Formula & Space group & Method & d$_{min}$(Na–first shell) [Å] & Longest Na–neighbour distance in the first coordination sphere [Å] \\
\hline
Na$_{6}$CdSn$_{2}$ intermetallic & C2/m & r²SCAN & 3.161 & 4.077 \\